Computed values

MgCu₄In in F4̄3m, no. 216 was studied in r2SCAN, where its plasma frequency equals 6.9 eV, its ⟨v_F²⟩^(1/2) equals 0.77 ×10⁶ m/s, its DOS at E_F summed over both spin channels equals 0.44 per eV per atom, its electron-phonon coupling parameter λ_ep equals 0.37, its transport electron-phonon coupling constant equals 0.37 and its energy below which phonons contribute 50% of the transport coupling constant λ_tr equals 13 meV.
Within r2SCAN, TaRu₇ in P6̄m2, no. 187 is found to have a plasma frequency of 5.9 eV, a ⟨v_F²⟩^(1/2) of 0.42 ×10⁶ m/s, a DOS at E_F summed over both spin channels of 1.06 per eV per atom, an electron-phonon coupling parameter λ_ep of 0.74, a transport electron-phonon coupling constant of 0.72 and an energy below which phonons contribute 50% of the transport coupling constant λ_tr of 21 meV.
Within r2SCAN, La₂O in P4/mmm, no. 123 is found to have an a-axis plasma energy of 5.2 eV and an ω_p (E ∥ c) of 5.4 eV.
ScZnAl2 in P4/mmm was studied in r2SCAN, where its plasma frequency equals 5.6 eV, its ⟨v_F²⟩^(1/2) equals 0.84 ×10⁶ m/s, its DOS at E_F summed over both spin channels equals 0.29 per eV per atom, its electron-phonon coupling parameter λ_ep equals 0.20, its transport electron-phonon coupling constant equals 0.21 and its energy below which phonons contribute 50% of the transport coupling constant λ_tr equals 24 meV.